chalcopyrite AgGaTe2 | DD-r2SCANH with spin-orbit coupling | E_g^dir − E_g (DD-r2SCANH): 0.00 eV
Cs5SnP3 (P2_1/c) | DD-r2SCANH with spin-orbit coupling | E_g^dir − E_g (DD-r2SCANH): 0.07 eV